Calculated properties

Formula & Symmetry & Functional & Remark & Result \\
\hline
Nb3WB4 & Pm & r2SCAN & - & elastic tensor component C$_{11}$ 546 GPa; elastic tensor component C$_{12}$ 153 GPa; elastic tensor component C$_{13}$ 165 GPa; elastic tensor component C$_{22}$ 563 GPa; elastic tensor component C$_{23}$ 179 GPa; elastic tensor component C$_{33}$ 541 GPa \\
Ca$_2$ZnMoN$_4$ & Pmn2$_1$, #31 & r2SCAN & elastically unstable & elastic tensor component C$_{44}$ 52.0 GPa; elastic tensor component C$_{55}$ 38.2 GPa; elastic tensor component C$_{66}$ -8.7 GPa \\
LiLa(CN2)2 & P21/m & r2SCAN & - & elastic tensor component C$_{46}$ -4.0 GPa \\
Ti$_3$Au$_2$Ga & P4/mmm, #123 & r2SCAN & - & elastic tensor component C$_{11}$ 221 GPa; elastic tensor component C$_{12}$ 77.7 GPa; elastic tensor component C$_{13}$ 115 GPa; elastic tensor component C$_{33}$ 207 GPa; elastic tensor component C$_{44}$ 94.4 GPa; elastic tensor component C$_{66}$ 42.6 GPa \\
SrCu$_2$Ga$_5$ & Immm, #71 & r2SCAN & - & elastic tensor component C$_{11}$ 121 GPa; elastic tensor component C$_{12}$ 52.5 GPa; elastic tensor component C$_{13}$ 31.4 GPa; elastic tensor component C$_{22}$ 157 GPa; elastic tensor component C$_{23}$ 42.0 GPa; elastic tensor component C$_{33}$ 132 GPa \\
Sr$_2$LaZn$_6$ & P6/mmm, #191 & r2SCAN & - & elastic tensor component C$_{11}$ 78.3 GPa; elastic tensor component C$_{12}$ 42.6 GPa; elastic tensor component C$_{13}$ 32.8 GPa; elastic tensor component C$_{33}$ 51.0 GPa; elastic tensor component C$_{44}$ 16.6 GPa \\
MnNiZnGa & F$\bar{4}$3m, #216 & r2SCAN & - & elastic tensor component C$_{11}$ 136 GPa; elastic tensor component C$_{12}$ 131 GPa; elastic tensor component C$_{44}$ 97.1 GPa \\
BaTbMn2O5 & P4/nmm & r2SCAN+U & - & elastic tensor component C$_{11}$ 334 GPa; elastic tensor component C$_{12}$ 88.9 GPa; elastic tensor component C$_{13}$ 58.4 GPa; elastic tensor component C$_{33}$ 172 GPa; elastic tensor component C$_{44}$ 58.0 GPa; elastic tensor component C$_{66}$ 60.2 GPa \\
Ba$_3$AuIn & Fmmm, #69 & r2SCAN & - & elastic tensor component C$_{44}$ 12.9 GPa; elastic tensor component C$_{55}$ 8.4 GPa; elastic tensor component C$_{66}$ 11.2 GPa \\
CuNiGe$_2$O$_6$ & C2/c, #15 & r2SCAN+U & - & elastic tensor component C$_{44}$ 73.3 GPa; elastic tensor component C$_{55}$ 49.7 GPa; elastic tensor component C$_{66}$ 19.8 GPa; elastic tensor component C$_{15}$ 37.5 GPa; elastic tensor component C$_{25}$ 24.5 GPa; elastic tensor component C$_{35}$ 26.9 GPa \\
Y$_2$PtAu$_3$Ga$_4$ & P$\bar{4}$m2, #115 & r2SCAN & - & elastic tensor component C$_{11}$ 144 GPa; elastic tensor component C$_{12}$ 81.1 GPa; elastic tensor component C$_{13}$ 112 GPa; elastic tensor component C$_{33}$ 147 GPa; elastic tensor component C$_{44}$ 37.5 GPa; elastic tensor component C$_{66}$ 23.9 GPa \\
Hf$_2$TiZn$_3$ & P4/mmm, #123 & r2SCAN & - & elastic tensor component C$_{11}$ 158 GPa; elastic tensor component C$_{12}$ 107 GPa; elastic tensor component C$_{13}$ 108 GPa; elastic tensor component C$_{33}$ 160 GPa; elastic tensor component C$_{44}$ 92.9 GPa; elastic tensor component C$_{66}$ 94.3 GPa \\
YMg$_2$Ni$_2$ & I4/mmm, #139 & r2SCAN & - & elastic tensor component C$_{11}$ 99.9 GPa; elastic tensor component C$_{12}$ 65.9 GPa; elastic tensor component C$_{13}$ 59.1 GPa; elastic tensor component C$_{33}$ 126 GPa; elastic tensor component C$_{44}$ 15.7 GPa; elastic tensor component C$_{66}$ 38.0 GPa \\
V$_8$Au & I4/mmm, #139 & r2SCAN & - & elastic tensor component C$_{11}$ 286 GPa; elastic tensor component C$_{12}$ 159 GPa; elastic tensor component C$_{13}$ 152 GPa; elastic tensor component C$_{33}$ 287 GPa; elastic tensor component C$_{44}$ 64.8 GPa; elastic tensor component C$_{66}$ 64.9 GPa \\
perovskite CeScO$_3$ & - & r2SCAN+U & - & elastic tensor component C$_{44}$ 87.3 GPa; elastic tensor component C$_{55}$ 85.2 GPa; elastic tensor component C$_{66}$ 99.5 GPa \\
K$_4$PdAs$_2$S$_8$ & P$\bar{1}$, #2 & r2SCAN+rVV10 & - & elastic tensor component C$_{24}$ -0.7 GPa; elastic tensor component C$_{25}$ 1.4 GPa; elastic tensor component C$_{26}$ -0.6 GPa; elastic tensor component C$_{34}$ -6.0 GPa; elastic tensor component C$_{35}$ 3.2 GPa; elastic tensor component C$_{36}$ 1.8 GPa \\